When SiC (P63mc) is measured, the band gap is 3.2 eV (4H, 298 K). We ran HSE06@PBE on 4H-SiC in P63mc and found that its calculated band gap is 3.20 eV.
We ran DFT (PBE) on ordered In0.5Al1.5O3 in R32 (R3 chemical order, 38% hetero-pairs) and found that its calculated band gap is 3.76 eV.
When NbMoRuCo in Pmmm (+2.4% (001) biaxial strain, out-of-plane dimension fixed) is calculated with DFT-LDA, the calculated band gap is 0.00 eV.
We ran HSE06@PBE on AgZn2InTe4 in I-42m and found that its calculated band gap is 1.42 eV.